DFT results

crystal; symmetry; system; theory; remark; result
MgZn3S4; P-43m; Mg vacancy; r2SCAN with HSE06 band edges; further charges may be stable; "unpaired electrons (charge +3) 1; unpaired electrons (charge +2) 0.00; unpaired electrons (charge 0) 0.00; unpaired electrons (charge -1) 1; unpaired electrons (charge -2) 0.00"
Zn₂GaPN₄; I4̄, #82; point defect Nᵢ; r2SCAN with HSE06 band edges; -; "unpaired electrons (charge +2) 1; unpaired electrons (charge +1) 2; unpaired electrons (charge 0) 1; unpaired electrons (charge -1) 0.00"
HgCd₃Cl₈; R3̄m, #166; point defect In_Cd; r2SCAN+rVV10 with HSE06 band edges; further charges may be stable; "unpaired electrons (charge +1) 0.00; unpaired electrons (charge 0) 1"
Tl3Cu3Ta2S8; C2; Pb on Tl's site, site 4c at 0.18 0.51 0.21; r2SCAN+rVV10 with HSE06 band edges; -; "unpaired electrons (charge +1) 0.00; unpaired electrons (charge 0) 1; unpaired electrons (charge -1) 0.00"
Ca2HfZrO6; P21/c; F on O's site, site 4e at 0.35 0.04 0.25; r2SCAN with HSE06 band edges; further charges may be stable; "unpaired electrons (charge +1) 0.00; unpaired electrons (charge 0) 1"
magnesium cyanamide (MgCN₂); P6₃/mmc, #194; point defect S_N; r2SCAN with HSE06 band edges; -; "unpaired electrons (charge +1) 0.00; unpaired electrons (charge 0) 1; unpaired electrons (charge -1) 0.00; unpaired electrons (charge -2) 1; unpaired electrons (charge -3) 0.00"
wurtzite-kesterite Ag₂ZnSiS₄; -; point defect N_S, on the 2a site, fractional coordinates 0.61, 0.13, 0.01; r2SCAN with HSE06 band edges; further charges may be stable; "unpaired electrons (charge +2) 1; unpaired electrons (charge -1) 0.00"
BaBiBS₄; C2/m, #12; point defect V_B; r2SCAN with HSE06 band edges; -; "unpaired electrons (charge +3) 0.00; unpaired electrons (charge +2) 1; unpaired electrons (charge +1) 0.00; unpaired electrons (charge -1) 0.00; unpaired electrons (charge -3) 0.00"
MgInAlTe₄; I4̄, #82; point defect Si_Al; r2SCAN+rVV10 with HSE06 band edges; -; "unpaired electrons (charge +1) 0.00; unpaired electrons (charge 0) 1; unpaired electrons (charge -1) 0.00"
SrTiSiO5; C2/c; Al on Si's site; r2SCAN with HSE06 band edges; -; "unpaired electrons (charge +3) 2; unpaired electrons (charge 0) 1; unpaired electrons (charge -1) 0.00"
Li₂HPO₃·H₂O; P2₁/c, #14; point defect V_H, Wyckoff position 4e at (0.08, 0.74, 0.25); r2SCAN+rVV10 with HSE06 band edges; -; "unpaired electrons (charge +1) 0.00; unpaired electrons (charge 0) 1; unpaired electrons (charge -1) 0.00"
Ba₃(VO)₂(PO₄)₄; P1̄, #2; point defect N_O, on the 2i (0.05, 0.48, 0.13) site; r2SCAN with HSE06 band edges; -; "unpaired electrons (charge +3) 0.00; unpaired electrons (charge +2) 1; unpaired electrons (charge +1) 0.00; unpaired electrons (charge 0) 1; unpaired electrons (charge -1) 0.00"
BaGaAlTe4; P4/nbm; Al vacancy; r2SCAN+rVV10 with HSE06 band edges; further charges may be stable; "unpaired electrons (charge +2) 1; unpaired electrons (charge +1) 0.00; unpaired electrons (charge -1) 0.00; unpaired electrons (charge -2) 1"
AuInS; P2₁/c, #14; point defect S_In; r2SCAN with HSE06 band edges; -; "unpaired electrons (charge +1) 0.00; unpaired electrons (charge 0) 1; unpaired electrons (charge -1) 0.00"
strontium molybdate (SrMoO₄); P2₁/c, #14; point defect Hᵢ; r2SCAN with HSE06 band edges; -; "unpaired electrons (charge +1) 0.00; unpaired electrons (charge 0) 1; unpaired electrons (charge -1) 0.00"
Ti₃GeO₈; C222, #21; point defect N_O, Wyckoff position 4g (0, 0.2, 0); r2SCAN with HSE06 band edges; further charges may be stable; "unpaired electrons (charge +3) 0.00; unpaired electrons (charge +2) 1; unpaired electrons (charge -1) 0.00"